First-principles data

crystal	symmetry	method	result
C₁₅H₁₃Cl₃N₃NdO	P1̄	r²SCAN+rVV10	n-type DOS effective mass 7.4 m0; CB effective density of states at 300 K 5.1e+20 per cm³; energy of the next conduction band above the lowest one 0.00 eV; effective mass of a hole (m*h) 3.4 m0; m*_DOS,h 3.6 m0; VB effective density of states at 300 K 1.7e+20 per cm³
Fe₂V₄O₁₃	P2₁/c	r²SCAN+U	n-type DOS effective mass 9.2 m0; CB effective density of states at 300 K 7e+20 per cm³; gap to the next-higher conduction band in the same spin channel 0.00 eV; effective mass of a hole (m*h) 6.6 m0; m*_DOS,h 6.1 m0; VB effective density of states at 300 K 3.7e+20 per cm³
melilite-type Ba₂MnSi₂O₇	-	r²SCAN+U	n-type DOS effective mass 0.50 m0; CB effective density of states at 300 K 9e+18 per cm³; gap to the next-higher conduction band in the same spin channel 1.13 eV; m*_DOS,h 23 m0; VB effective density of states at 300 K 2.7e+21 per cm³; ΔE to next VB (same spin) 0.65 eV
Mg₁₄TiVO₁₆	P4/mmm	r²SCAN+U	n-type DOS effective mass 0.37 m0; CB effective density of states at 300 K 5.7e+18 per cm³; gap to the next-higher conduction band in the same spin channel 0.32 eV; effective mass of a hole (m*h) 34 m0; m*_DOS,h 14 m0; VB effective density of states at 300 K 1.4e+21 per cm³